Simulation summary

With PET-OMat-S (machine-learned potential), we obtain for RuCoPdSi6 (I4mm, tetragonal) a formation energy per atom of -0.33 eV per atom. Calculations on cubic SrTiO3 (Pm-3m) (at 4 GPa) with TPSS (remark: doubtful) yield a direction-averaged hole mass mh (harmonic mean) of 1.116 m₀.